Calculated properties

crystal & symmetry & method & result \\
\hline
Sc$_{3}$InO$_{6}$ & Pcca & r2SCAN & ρ$_{calc}$ 4.70 g/cm3; energy above the convex hull of competing phases 16 meV/atom; cohesive energy of the solid 6.49 eV per atom \\
OsNb$_{3}$Mo$_{2}$Te$_{8}$ & P1 & r2SCAN+rVV10 & ρ$_{calc}$ 7.55 g/cm3; energy above the convex hull of competing phases 80 meV/atom; cohesive energy of the solid 4.70 eV per atom; density of states at the Fermi level 0.30 per eV per atom \\
Ba$_{3}$BiO$_{5}$ & P-1 & r2SCAN+rVV10 & ρ$_{calc}$ 6.77 g/cm3; energy above the convex hull of competing phases 39 meV/atom; cohesive energy of the solid 4.97 eV per atom \\
Sc2Si2Te3Se3 & P1 & r2SCAN & magnetization M 0.00 μB/atom \\
MgAs$_{2}$O$_{6}$ & C2/c & HSE06 & formation enthalpy -1.65 eV per atom \\
(210) RhPtSb surface & Pnma & r2SCAN & γ$_{surf}$ 1.14 J/m2 \\
LaGdBi$_{14}$Te$_{16}$Se$_{16}$ & P1 & r2SCAN+rVV10 & cell volume per atom 31.3 A^3/atom \\
BaLaSbO & P4/nmm & HSE06 & calculated band gap 0.55 eV \\